## Co₂Rh (P4/nmm), (100) face, 3.9 Å thick layer
AM05 results
work function: 4.15 eV

## Ba₃Ge₄ (Immm), (100) face, 10.6 Å thick layer
HISS results
work function: 2.55 eV

## ScNiC2, (100) film, about 8 Å thick
HISS results
work function: 3.67 eV

## CuNiLaCa (Amm2), (010) face, 7.9 Å thick layer
GGA-PBEsol results
work function: 3.12 eV

## BiTaTi₂ (P4/mmm), (110) face, 9.8 Å thick layer
r²SCAN results
work function: 4.22 eV

## RuIr2NiAl4 (P4mm), (110) surface, 8.4 Å film
HSE results
work function: 4.90 eV

## Ga₂In₃Te₃Se₂ (I4/mmm), (100) face, 8.3 Å thick layer
HSE results
work function: 4.82 eV

## Cu₂CeSi₂ (I4/mmm), (100) face, 4.0 Å thick layer
r²SCAN results
work function: 3.84 eV

## SnLa₂Se₅ (Pbam), (100) face, 12.1 Å thick layer
r²SCAN results
work function: 5.49 eV

## In₅Pt (I4/mcm), (100) face, 7.0 Å thick layer
rev-vdW-DF2 results
work function: 4.22 eV

## Ti5Sb (Cmmm), (100) surface, 12.0 Å film
HSE results
work function: 3.89 eV

## AlZn₂Rh₃ (Cmmm), (010) face, 6.3 Å thick layer
HSE results
work function: 4.85 eV